Computed values

We ran r²SCAN+D3(BJ) on Sc₂Si₄O₁₁ in P-1 (under 1.5 GPa) and found that its longest distance from O to its first shell of neighbours is 1.814 Å and its change in volume is -2.447 %.